DFT results

## fluorite protactinium dioxide, niobium incorporated on the protactinium sublattice (Nb_Pa), substitution level 1/8
DFT (PBEsol) results
substitution energy: 4.3 eV

## tetragonal MoRuV (P4/nmm), chromium incorporated on the vanadium sublattice (Cr_V), substitution level 1/8
r2SCAN+rVV10 results
substitution energy: 1.2 eV

## tetragonal O4Sn2Ti (P4_2/mbc), rhodium incorporated on the titanium sublattice (Rh_Ti), substitution level 1/4
HSE06 hybrid DFT results
remark: doubtful: it includes the strain energy of another functional's geometry
substitution energy: 7.0 eV

## tetragonal SeSi2TeZr2 (P4mm), germanium incorporated on the silicon sublattice (Ge_Si), substitution level 1/8
DFT (PBEsol) results
substitution energy: 0.1 eV

## monoclinic AsSe2 (C2/m), bismuth incorporated on the selenium sublattice (Bi_Se) (next to 1 Se), substitution level 1/24
PET-OMat-S (machine-learned potential) results
remark: doubtful: it includes the strain energy of another functional's geometry
substitution energy: 0.4 eV

## CaSc2O4 (I41/amd), Se substituting for O, 1 in 16
SCAN results
remark: doubtful: it includes the strain energy of another functional's geometry
substitution energy: 4.0 eV

## NaNb3O8 (Pmmn), N substituting for O (site 4 of 5), 1 in 32
HSE06 hybrid DFT results
remark: doubtful: it includes the strain energy of another functional's geometry
substitution energy: 5.0 eV

## L12 TiAl3 (Pm-3m), Co substituting for Ti, 1 in 8
r2SCAN+rVV10 results
substitution energy: 1.6 eV

## rhombohedral As2B4PSb (R3m), carbon incorporated on the boron sublattice (C_B) (next to 4 As), substitution level 1/16
optB88-vdW results
remark: doubtful: it includes the strain energy of another functional's geometry
substitution energy: 2.8 eV

## InS (Pnnm), Ge substituting for S, 1 in 16
PET-OMat-S (machine-learned potential) results
substitution energy: 2.2 eV

## tetragonal InIrRhZr (I-4m2), nickel incorporated on the iridium sublattice (Ni_Ir), substitution level 1/8
PET-OMat-S (machine-learned potential) results
substitution energy: 0.7 eV

## trigonal Hf2S4Se2Zr (P3m1), bromine incorporated on the selenium sublattice (Br_Se) (next to 3 Hf), substitution level 1/8
rVV10 results
substitution energy: -0.3 eV

## hexagonal Ge3Rh6SiSr (P-6m2), indium incorporated on the silicon sublattice (In_Si), substitution level 1/6
HSE06 hybrid DFT results
substitution energy: 2.9 eV

## ZrAgZnSn (Pmmm), Cd substituting for Sn, 1 in 8
DFT (PBEsol) results
substitution energy: 0.8 eV

## AlCNb2 MAX phase (P6_3/mmc), lutetium incorporated on the niobium sublattice (Lu_Nb), substitution level 1/16
r2SCAN meta-GGA results
substitution energy: 0.3 eV

## tetragonal dizirconium silicide (I4/mcm), cobalt incorporated on the zirconium sublattice (Co_Zr), substitution level 1/16
r2SCAN meta-GGA results
substitution energy: 2.5 eV

## rutile (titanium dioxide), nickel incorporated on the titanium sublattice (Ni_Ti), substitution level 1/16
HSE06 hybrid DFT results
remark: doubtful: it includes the strain energy of another functional's geometry
substitution energy: 8.5 eV

## tetragonal B2Rh5Sc2V (P4/mbm), zirconium incorporated on the vanadium sublattice (Zr_V), substitution level 1/4
r2SCAN meta-GGA results
remark: doubtful
substitution energy: -0.8 eV

## cubic N2Si (Pa-3), platinum incorporated on the silicon sublattice (Pt_Si), substitution level 1/8
BLYP results
remark: doubtful: it includes the strain energy of another functional's geometry
substitution energy: 3.7 eV

## monoclinic Ge3Si7Sn2 (Pm), gallium incorporated on the germanium sublattice (Ga_Ge) (site 2 of 3), substitution level 1/6
DFT (PBEsol) results
remark: doubtful
substitution energy: 0.2 eV

## trigonal C5Si4Ta (P3m1), bismuth incorporated on the tantalum sublattice (Bi_Ta), substitution level 1/4
PET-OMat-S (machine-learned potential) results
substitution energy: 4.3 eV

## 2H-niobium diselenide (P6_3/mmc), sulfur incorporated on the selenium sublattice (S_Se), substitution level 1/16
rev-vdW-DF2 results
remark: doubtful: it includes the strain energy of another functional's geometry
substitution energy: -0.6 eV

## AgIn5Te8 (P-42m), Sb substituting for Te (next to 1 Ag and 2 In), 1 in 16
r2SCAN meta-GGA results
substitution energy: 1.2 eV

## niobium trisulfide-I (P-1), molybdenum incorporated on the niobium sublattice (Mo_Nb) (site 1 of 2), substitution level 1/8
N12 results
remark: doubtful: it includes the strain energy of another functional's geometry
substitution energy: 1.8 eV

## rhombohedral AlCoMo3Nb3 (R3), gold incorporated on the cobalt sublattice (Au_Co), substitution level 1/4
DFT (PBEsol) results
substitution energy: -0.2 eV

## cubic AuMn2S4 (Fd-3m), bismuth incorporated on the gold sublattice (Bi_Au), substitution level 1/4
PET-OMat-S (machine-learned potential) results
substitution energy: 1.1 eV

## trigonal AlIn2N3 (P3m1), oxygen incorporated on the nitrogen sublattice (O_N) (site 2 of 6), substitution level 1/18
DFT-LDA results
remark: doubtful: it includes the strain energy of another functional's geometry
substitution energy: -2.0 eV

## hexagonal Al5W (P6_322), platinum incorporated on the aluminum sublattice (Pt_Al) (site 3 of 3), substitution level 1/30
r2SCAN meta-GGA results
substitution energy: -1.2 eV

## Y2Ir3Zn (R-3m), Rh substituting for Ir, 1 in 12
optB88-vdW results
remark: doubtful: it includes the strain energy of another functional's geometry
substitution energy: 0.0 eV

## orthorhombic Ga2GeO4 (Ama2), fluorine incorporated on the oxygen sublattice (F_O) (site 1 of 3), substitution level 1/24
r2SCAN meta-GGA results
substitution energy: 1.4 eV

## monoclinic As4Hf2Pd4Ti (Pm), tellurium incorporated on the arsenic sublattice (Te_As) (next to 2 Hf, 4 Pd and 1 Ti), substitution level 1/16
PET-OMAD-S+D3(BJ) (machine-learned potential) results
substitution energy: 0.4 eV

## triclinic silver ditungstate (P-1), vanadium incorporated on the tungsten sublattice (5-fold site), substitution level 1/8
HSE06 hybrid DFT results
substitution energy: 1.5 eV